hydroxylated monoclinic ZrO2(-111), with 4.5 bridging OH per nm², carrying the product of O-H* + Ru(cymene)(chd) → O-Ru(cymene)(chd·H)*, H2 adsorbed, surface cell area 1.33 nm² by r²SCAN+rVV10 (remark: not checked against measurements) → adsorption energy for molecular (undissociated) adsorption, negative if favourable -0.13 eV
clean W(110) surface, reaction SiH3(NSi2H6) → SiH2(NSi2H6)* + H* at a full inhibitor layer of aniline (bound by aniline → C6H6N* + ½ H2; 2.7 per nm²), lateral cell area 1.48 nm², under 10 Pa of gas by transition-state theory on optB88-vdW//r²SCAN+rVV10 (remark: not checked against measurements; from a constrained structure, not a true saddle; the inhibitors move aside, over an unknown barrier; the rate leaves out the wait in a deeper state, so may be far too fast; the top may be a constrained point on the way into the layer; with estimated vibrations) → Arrhenius activation energy of the reaction from the adsorbed state at 250 °C 0.37 eV, log k (base 10, k in s⁻¹) for the surface reaction from the adsorbed state at 250 °C 8.5, log10(k_rev/s⁻¹) at 250 °C -0.2, log10 of the fraction of impinging molecules that react at 250 °C -1.1
a-Si3N4 (F: 4.3 nm⁻², NH: 4.3 nm⁻²), reaction N-H* + Hf(NEtMe)4 → N-Hf(NEtMe)3* + HNEtMe (Hf(NEtMe)4 = tetrakis(ethylmethylamido)hafnium), lateral cell area 1.16 nm², under 10 Pa of gas by transition-state theory on ωB97M-V//r²SCAN+rVV10 (remark: r2SCAN+rVV10 missed its lab check on sticking probabilities; crowded by its periodic images; its edge-sharing tetrahedra may be unusually reactive; one patch of a glass that a learned potential made; the slab has a lower form; with estimated vibrations) → Arrhenius activation energy of the reaction from the adsorbed state at 250 °C 0.71 eV, log k (base 10, k in s⁻¹) for the surface reaction from the adsorbed state at 250 °C 6.7, log10(k_rev/s⁻¹) at 250 °C 2.2, log10 of the fraction of impinging molecules that react at 250 °C -1.9
Co native oxide surface model: wurtzite CoO(0001), 5.7 OH/nm², all bridging, MoO2Cl2 adsorbed on a full inhibitor layer of 3-hexyne (bound by hexyne + H* → C6H11*; 2.8 per nm²), less one molecule per cell,, surface cell area 1.40 nm² by optB88-vdW//r²SCAN+rVV10 (remark: not checked against measurements; includes a rearrangement of the surface; this method nearly closes the oxide's gap) → adsorption energy for molecular (undissociated) adsorption, negative if favourable -2.20 eV
clean TiC(100) surface, (cyclopentadienyl)tris(dimethylamido)hafnium adsorbed, surface cell area 1.21 nm² by transition-state theory on r²SCAN+rVV10 (remark: not checked against measurements) → kB T² d ln k_des/dT for molecular desorption at 250 °C 1.50 eV, log10 of the prefactor of molecular desorption in s⁻¹ at 250 °C 23.1, log10 k_des (k_des in s⁻¹) for desorption of the intact molecule at 150 °C 5.2, log10 k_des (k_des in s⁻¹) for desorption of the intact molecule at 250 °C 8.7, log10 k_des (k_des in s⁻¹) for desorption of the intact molecule at 350 °C 11.0, log10 k_des (k_des in s⁻¹) for desorption of the intact molecule at 450 °C 12.6
bare TiN(100), reaction [C6H6N]* + ZrCp(NMe2)3 → NMe2* + [C6H6N]Zr(C5H5)(NMe2)2* (ZrCp(NMe2)3 = (cyclopentadienyl)tris(dimethylamido)zirconium) at a full inhibitor layer of aniline (bound by aniline → C6H6N* + ½ H2; 4.5 per nm²), less one molecule per cell,, 1.78 nm² cell by r²SCAN+rVV10 (remark: not checked against measurements; a product has no bond to the surface, and might desorb; other bonds change too) → reaction energy to the adsorbed products, relative to the separated reactants -0.69 eV
clean Ru(0001) surface, reaction HfCl4 → HfCl3* + Cl* at a full inhibitor layer of (dimethylamino)dimethyl(octyl)silane (bound by SiMe2(nOct)(NMe2) → SiC12H28N* + ½ H2; 1.9 per nm²), less one molecule per cell,, lateral cell area 1.57 nm², under 10 Pa of gas by transition-state theory on r²SCAN+rVV10 (remark: not checked against measurements; from a constrained structure, not a true saddle; the inhibitors move aside, over an unknown barrier; the rate leaves out the wait in a deeper state, so may be far too fast; the reference layer relaxed to a lower form; the top may be a constrained point on the way into the layer; with estimated vibrations) → base-10 logarithm of the per-site net rate in s⁻¹ at 150 °C, assuming no competing reactions 4.2, base-10 logarithm of the per-site net rate in s⁻¹ at 250 °C, assuming no competing reactions 4.1, base-10 logarithm of the per-site net rate in s⁻¹ at 350 °C, assuming no competing reactions 4.0
bare Cu(111), (cyclopentadienyl)trimethoxohafnium adsorbed on a full inhibitor layer of butanethiol (bound by BuSH → C4H9S* + ½ H2; 6.1 per nm²), 1.48 nm² cell, gas at 10 Pa by transition-state theory on rev-vdW-DF2//r²SCAN+rVV10 (remark: not checked against measurements; with estimated vibrations) → log₁₀ of the equilibrium fractional surface coverage of the undissociated molecule at 250 °C, reactions excluded -11.6